| crystal | symmetry | system | theory | result |
|---|---|---|---|---|
| tetragonal Cs1 O3 Ta1 | P4mm | - | r²SCAN | static k value 15 |
| BeGa2GeN4 | I-42m | - | Slack's formula on r2SCAN+rVV10's elastic constants | phonon thermal conductivity at T = 300 K (Slack model) 35.7 W/m-K |
| rhombohedral In1 P1 Te3 Zn3 | R3m | carriers: both | HSE06 with spin-orbit coupling where it matters, averaged at 300 K | average hole effective mass (HSE06) 0.39 m0 |
| LaY3Rh3PtSbTe3 | R3m | - | derived from AMSET without the carriers' screening of phonons (r2SCAN's bands fitted to HSE06's, with spin-orbit coupling), and from the phonons' Boltzmann equation (r2SCAN+rVV10) | dimensionless figure of merit at 600 K, optimized over hole concentration, with the phonon thermal conductivity scaled from 300 K 0.82 |
| hexagonal Nb3 O6 Tm1 | P6322 | - | r²SCAN | ρ_calc 7.22 g/cm3; E_hull (compound itself excluded from the hull) -26 meV/atom |
| hexagonal Al1 Bi2 Rh3(11-21) slab | P-62m | - | r2SCAN+rVV10 | surface formation energy 0.9 J m-2 |
| hexagonal C2 Mo2 Ti1 Zn1(0001) slab | P63/mmc | - | r²SCAN | surface formation energy 1.9 J m-2 |
| BeCP2 | I-42d | - | r2SCAN+rVV10 | G-modulus 124 GPa; Young modulus 288 GPa |
| trigonal As2 Ca1 In4 Sb2 Sr1(0001) slab | P-3m1 | - | r2SCAN+rVV10 | surface formation energy 0.9 J m-2 |
| tetragonal Al4 Ga1 N5 | I-4m2 | - | HSE06 | enthalpy of formation -1.3 eV per atom |
| Sm2VO5 | Pnma | - | r2SCAN+U | average volume per atom 14 Å³/atom |
| orthorhombic Al4 B2 Cr2 Si1 | Cmmm | - | r²SCAN | ρ_calc 3.91 g/cm3; E_hull (compound itself excluded from the hull) 106 meV/atom; E_coh 4.38 eV per atom; density of states at the Fermi energy 0.38 per eV per atom |